- Sc₅NO₅ (#12), neutral vacancy on the Sc sublattice (site 3 of 3), 33-atom supercell, elemental reference states: GGA-PBEsol defect formation energy 2.87 eV
- Ga₇AlSb₈ (#25), neutral vacancy on the Ga sublattice (site 2 of 5), 32-atom supercell, elemental reference states: mBEEF (remark: doubtful: it includes the strain energy of another functional's geometry) defect formation energy 2.66 eV
- WMoSn (#139), neutral vacancy on the Sn sublattice, 30-atom supercell, elemental reference states: r2SCAN+SOC (remark: doubtful: it includes the strain energy of another functional's geometry) defect formation energy 2.25 eV
- GaAl₆P₄As₃ (#160), neutral Al-on-As antisite defect (site 1 of 3), 42-atom supercell, elemental reference states: DFT-LDA (remark: doubtful: it includes the strain energy of another functional's geometry) defect formation energy 3.61 eV
- Pd₉AuSn₂ (#123), neutral vacancy on the Pd sublattice (site 4 of 4), 24-atom supercell, elemental reference states: SevenNet-l3i5 (machine-learned potential) defect formation energy 0.95 eV
- WCo₄NiSi₉ (#160), neutral interstitial Ni, 45-atom supercell, elemental reference states: r2SCAN meta-GGA defect formation energy 0.14 eV
- titanium(IV) sulfide (#87), neutral vacancy on the S sublattice (site 2 of 2), in the sulfur-rich limit, using a cell of 36 atoms: vdW-DF (remark: doubtful: it includes the strain energy of another functional's geometry) defect formation energy 2.44 eV
- Ba2CuZn3Sn4 (P-4m2), neutral Zn vacancy (4-fold site), 30-atom cell, from the pure elements: r2SCAN meta-GGA (remark: doubtful) defect formation energy 0.77 eV
- Ti₃FeS₆ (#163), neutral interstitial Fe, 40-atom supercell, elemental reference states: SCAN+rVV10 (remark: doubtful: it includes the strain energy of another functional's geometry) defect formation energy 0.33 eV
- Nb₅W₂Mo₅ (#12), neutral vacancy on the Nb sublattice (next to 6 Mo, 6 Nb and 2 W), 36-atom supercell, elemental reference states: r2SCAN+SOC defect formation energy 4.12 eV
- VPd₁₂Ag₃ (#123), neutral vanadium-on-Ag antisite defect (site 1 of 2), 32-atom supercell, elemental reference states: GGA-PBEsol (remark: doubtful) defect formation energy -0.97 eV
- KCa2O6I (R3), neutral Ca-on-I antisite, 40-atom cell, from the pure elements: r2SCAN meta-GGA (remark: doubtful) defect formation energy 2.61 eV